Task: estimate the r2SCAN+rVV10//rev-vdW-DF2 result for SiN(C(CH₃)(NCH(CH₃)₂))(CH(CH₃)₂)(ads) on Si-term. CoSi₂(111) (remark: the same calculation in rev-vdW-DF2 missed its lab check).
Answer: formation energy w.r.t. CH₄(g) + NH₃(g) + SiH₄(g) + H₂(g) 4.96 eV

Task: estimate the rev-vdW-DF2 result for the reaction H2* + Cl* → HCl* + H* on Si-terminated tetragonal WSi2(112) (remark: not checked against measurements).
Answer: reaction energy E_rxn, non-interacting separate adsorbates 0.76 eV

Task: estimate the r2SCAN+rVV10//rev-vdW-DF2 result for H loss from cyclo[CH(CH₂CH₃)CH₂CH₂CH₂CH₂]* to the surface, giving cyclo[C(CH₂CH₃)CH₂CH₂CH₂CH₂]* + H*, on Ni(111) (remark: not checked against measurements).
Answer: reaction energy E_rxn, non-interacting separate adsorbates 0.50 eV

Q: What does rev-vdW-DF2//r2SCAN+rVV10 give for the reaction I* + H* → HI(g) (recombinative desorption) at the two atoms of one dimer (Ge-I and Ge-H) on H/Si(001)-(2×1), H-covered everywhere but the reaction site (2.36 nm² cell) (remark: r2SCAN+rVV10 missed its lab check on barriers; a lower path may exist; a spin crossing wasn't calculated)?
A: The activation barrier is 2.20 eV, the reverse barrier height with respect to an intermediate is 0.30 eV and the energetic span δE, max(E_j − E_i) with state j after state i, desorption included is 2.23 eV.

Task: estimate the r2SCAN+rVV10 result for a 5-layer stack of MoS2 in AbA CaC AbA BaB AbA stacking (sites lettered from the bottom, anions in capitals) (remark: not checked against measurements).
Answer: energy of the valence band top at the Gamma point measured from the vacuum level above -5.538 eV, layer-projected weight of the valence band maximum (VBM) on layer 1 from the bottom 5 %, layer-projected weight of the valence band maximum (VBM) on layer 2 from the bottom 23 %, layer-projected weight of the valence band maximum (VBM) on layer 3 from the bottom 39 %, layer-projected weight of the valence band maximum (VBM) on layer 4 from the bottom 27 % and layer-projected weight of the valence band maximum (VBM) on layer 5 from the bottom 6 %

Q: What does transition-state theory with Eckart tunneling on ωB97M-V//ωB97X-D3(BJ) give for the insertion channel of the gas-phase SiCl₂ + BCl₃ reaction leading to BCl₂SiCl₃ (remark: this method missed its lab check on rates; may be far slower at low pressure)?
A: The log10 of the high-pressure-limit rate constant (cm³ molecule⁻¹ s⁻¹) at 100 °C is -15.2, the log10 of the high-pressure-limit rate constant (cm³ molecule⁻¹ s⁻¹) at 200 °C is -15.0, the log10 of the high-pressure-limit rate constant (cm³ molecule⁻¹ s⁻¹) at 300 °C is -14.9 and the log10 of the high-pressure-limit rate constant (cm³ molecule⁻¹ s⁻¹) at 400 °C is -14.7.

Task: estimate the PBEsol on HSE06 geometries result for a vacancy of Hf in HfSiO4 (space group I41/amd) (charge +2, spin 1, about C2 symmetry, nucleus: Si with 4 O at 1.57 to 1.72 Å, 3.37 Å from the atom with the most spin, mean of 2 alike) (remark: the state is in doubt; the isotropic part lacks core polarization).
Answer: isotropic HFCC of ²⁹Si 0.73 MHz and ²⁹Si dipolar hyperfine coupling T (A∥ = a_iso + 2T) -0.14 MHz

Task: estimate the r2SCAN+rVV10 result for SOCl2 adsorbed on α-cristobalite SiO2(101) with 4.9 single silanols per nm² (coverage 0.61 per nm², intact) (remark: this method missed its lab check).
Answer: adsorbate binding energy E_b (more negative = stronger binding) -0.53 eV

Task: estimate the HSE06 ΔSCF on r2SCAN geometries result for mercury on the gallium site (HgGa) in monoclinic InGaZnO₄ (space group P2/m, no. 10) (Ga and Zn ordered in rows, charge -1, atom: Zn with 5 O at 1.99 to 2.12 Å, 3.2 Å from the defect) (remark: such values missed their lab check, which had only other elements).
Answer: change in zinc 2p binding energy from its perfect-crystal value -0.58 eV

Q: What does r2SCAN-D4/SMD//B3LYP-D4 with no outer waters give for the aqueous conversion of [AsO2(HO2)2(OH)]²⁻ (trigonal bipyramidal, singlet, ligand bound by 2 O, protonated at O ×2) to [AsO(HO2)2(OH)3]²⁻ (octahedral, singlet, ligand bound by 2 O, protonated at O ×2) (balanced by liquid water; ligand, in any protonation state: peroxide) (remark: not checked against measurements)?
A: The standard Gibbs energy change (ΔG°, 25 °C) is 16.5 kJ/mol.

Task: estimate the ωB97M(2)//PBE0-D3(BJ) result for the gas-phase reaction W(NEtMe)6 → WH(NEtMe)5 + MeN=CHMe (remark: not checked against measurements).
Answer: heat of reaction at 298 K (ΔH, negative if exothermic) 128.8 kJ/mol

Q: What does r2SCAN (VASP) give for V replacing Ge at the coherent twin interface with (111) twin plane in cubic Ge (space group Fd-3m, no. 227) (charge +1, relative to its site in the bulk) (remark: not checked against measurements; the charge may not stay on the guest)?
A: The segregation energy in a hexagonally stacked layer 1.2 Å from the fault centre is 0.011 eV, the site energy ΔE in a cubic (ABC) stacking environment, 2.1 Å from the central plane of the planar defect is -0.016 eV, the site energy ΔE in a cubic (ABC) stacking environment, 4.5 Å from the central plane of the planar defect is 0.005 eV and the site energy ΔE in a cubic (ABC) stacking environment, 5.3 Å from the central plane of the planar defect is 0.006 eV.